{"compound": "Ag1 C2 Na1 O6", "space_group": "No. 148", "method": "r2SCAN meta-GGA", "Ag 4d electron count per atom (filled states)": 9.2, "silver 4d band centre (filled states only, valence band top at zero) [eV]": -3.41, "C 2p electron count per atom (filled states)": 1.4, "carbon 2p band centre (filled states only, valence band top at zero) [eV]": -6.29, "O 2p electron count per atom (filled states)": 4.7, "oxygen 2p band centre (filled states only, valence band top at zero) [eV]": -3.54}